Simulation summary

Q: What does r2SCAN on r2SCAN+rVV10 geometries give for a surface Mo atom (bonded to 10 Mo, and to 2 C of the adsorbate; 0.1 Å above the adsorbate-free surface's top heavy atom) beside reacted tricarbonyl(2,3-dimethylbutadiene)ruthenium (split into C8H10O2Ru (on Mo) and CO (on Mo)) on clean Mo(110) (adsorption density 0.89 nm⁻²) (remark: other products may be lower)?
A: The Mo Bader charge (ground state) is 0.55 e and the Mo Bader charge (core-hole state, incl. hole charge) is 0.08 e.